First-principles data

CaYC4 (Cmmm), +3% uniaxial strain along [001] by PET-MAD-S 1.6 (machine-learned potential) => volume 15.1 Å3/atom
Fe<sub>2</sub>Co (P-3m1) by EAM (force field) => volume 11.5 Å3/atom
ReAlSi (P4/nmm) by r²SCAN (remark: without LO-TO splitting) => maximum zone-center phonon frequency (no LO-TO splitting) 486 cm⁻¹
Ga3PAsSb (Cm), on the lattice of In3PAsSb by r²SCAN (remark: without LO-TO splitting) => maximum zone-center phonon frequency (no LO-TO splitting) 267 cm⁻¹
Al2PAs (R-3m) by GFN1-xTB (tight binding) => lowest q = 0 optical phonon frequency ν<sub>opt</sub> (minus sign if imaginary) 25.65 cm⁻¹
LaCuPb (P6<sub>3</sub>mc) by optPBE-vdW => volume 26.0 Å3/atom
TaRhGe (F-43m) by PET-OMat-S (machine-learned potential) => bulk modulus 200 GPa
MgSiN<sub>2</sub> (Cm) by vdW-DF2 => volume 11.1 Å3/atom